Calculated properties

- gas-phase reaction MoO2(acac)2 + SiH3NHSiH3 → MoO(N(SiH3)2)(acac)2(OH), second reactant: a molecular model of an imide bridge; surface modeled: silicon nitride; acac: acetylacetonate: ωB97X-D3(BJ) activation entropy at 298 K and 1 bar (from separated reactants, singlet path) -208.7 J/(mol K), zero-point contribution to the activation enthalpy (from separated reactants, singlet path) -3.7 kJ/mol
- hydroxylated α-Al₂O₃(0001) slab carrying 15.3 bridging OH groups per square nanometer of surface, Si atom (in C4H10O2Si; bonded to 2 O, and to 2 O of the surface) of the adsorbed product of the step O-H* + O-Si(OEt)3* → (O)2Si(OEt)2* + EtOH (earlier: Si(OEt)4 binds at O-H and loses OEt as EtOH), coverage 0.73 per nm²: HSE06 ΔSCF on r2SCAN+rVV10 geometries (remark: not checked against measurements; the product may have lower forms) core-level Si 2p3/2 binding-energy shift (relative to Si bonded to 4 O in gaseous Si(OEt)4) -1.12 eV
- W-site Al at the commensurate tetragonal WSi₂(110)/TiN(111) heterointerface, N-terminated on the TiN side, one solute atom per 0.71 nm², matched at 4:9 surface cells, rotated by 0.2°, TiN strained by 1.2% and 0.4%: RPBE (remark: the same calculation in r2SCAN missed its lab check; an idealized interface, with no sites tried inside the TiN; the fracture surfaces are metastable) Rice-Wang change in the work of separation per solute atom (negative if embrittling) (solute on the WSi2 fracture surface) -0.33 eV
- sinoite (Si₂N₂O), vanadium-on-Si substitution, in its lowest form at each charge: HSE06 (remark: the supercell may bias an open shell's anisotropy; not checked against measurements) lowest principal value of the elastic dipole (positive if it expands the crystal) (charge -1, Fermi level at the valence band top) 7.0 eV, middle principal value of the elastic dipole (positive if it expands the crystal) (charge -1, Fermi level at the valence band top) 11.3 eV, highest principal value of the elastic dipole (positive if it expands the crystal) (charge -1, Fermi level at the valence band top) 15.8 eV
- galena (PbS) (Fm3̄m), As-on-S substitution: DD-RSH-CAM (remark: this method missed its lab check) highest stable charge 0.00 e, lowest stable charge -1 e
- bare monoclinic ZrO2(001), etch step CF3I(g) → CF3 (on 1 O and 1 Zr) + I (on 2 Zr), with the surface's O-Zr formed (CF3I breaking its C-I bond), 1.07 nm² cell: r2SCAN+rVV10 (remark: the surface is metastable, as it has a lower form) I-C distance at the transition state (a bond that the reaction breaks) 2.59 Å, lower bound on the transition state's imaginary frequency 271 cm-1
- OH-terminated bixbyite In₂O₃(111) with a bridging OH density of 3.4 nm⁻², Cl atom (in Cl3Hf; bonded to Hf, and to In of the surface) of reacted HfCl4 (split into Cl3Hf (on In and O) and Cl (on In)), coverage 0.56 per nm²: PBEsol ΔSCF on r2SCAN+rVV10 geometries (remark: not checked against measurements; other products may be lower) core-level Cl 2p3/2 binding-energy shift (relative to Cl bonded to Hf in gaseous HfCl4) -3.40 eV
- 4H-SiC (P6₃mc), interstitial F atom complexed with a B-on-C substitution, 4H polytype, charge -1, spin 1/2, on the quasi-cubic site of C, about Cs symmetry, nucleus: C with 4 Si at 1.88 to 1.90 Å, 3.04 Å from the atom with the most spin, mean of 2 alike: r2SCAN on HSE06 geometries (remark: this charge is never the stable one) net spin on the atom (in its Voronoi cell) 0.026 electrons
- β-Si₃N₄(0001) with 6.0 NH₂/nm² and 6.0 NH/nm², band of the rock of CH3 bonded to Si (mixed with the Si-N stretch of NH2 bonded to Si; the highest in wavenumber of 3 such; 3 modes per cell) at the reacting site after the step N-H* + SiMe3Cl → N-SiMe3* + HCl, 1.5 nm² cell: rev-vdW-DF2 (remark: such values missed their lab check in r2SCAN+rVV10; the product may have lower forms) harmonic wavenumber (intensity-weighted mean) 840 cm-1
- a shorted capacitor of polar (Pca21) ZrO2 (001) between Ti-ended TiN(111) electrodes, 8 cation planes thick, rock-salt TiN strained to fit the film, abrupt single-domain model, polarization counted from cubic fluorite, with 1 O removed for each outermost cation at its top interface: RPBE on r2SCAN+rVV10 geometries (remark: not checked against measurements; a band edge is near the Fermi level in r2SCAN+rVV10, so carriers may spill into the film; electrons in the film probably pin an interface's barrier) difference between the polarities in the two interfaces' mean electron barrier (polarized up minus down) -0.17 eV
- elementary step (CH₃)₂NNH₂* → CH₃N(CH₂)NH₂* + H* on F-covered Mo(110) with 10.7 preadsorbed F atoms per nm², 1.12 nm² cell: rev-vdW-DF2 (remark: this method missed its lab check on clean surfaces' barriers; the layer has a lower arrangement that the search missed; the barrier may be too high, as the path starts above the reactants' lowest state; the layer rearranges into a higher form than its reference, and a lower one may exist) energy of the transition state less that on the clean surface, both relative to the gas 0.02 eV
- Si-C scission of SiF₃-CH₂NH₂ by HF₂⁻ in water, modelling a low-k film before or after plasma exposure, 3 further explicit waters, etchant at 1 mol/L, associative path: PBE0-D3(BJ)/SMD//B3LYP-D4 (remark: this method missed its lab check; the change with temperature is unreliable) log10 of the Eyring rate per bond in s⁻¹ (80 °C, 1 mol/L of etchant) -4.5